We ran r²SCAN on Ho8Pd20Ga42H in P1 (no spin) and found that its volume is 17 Å³/atom.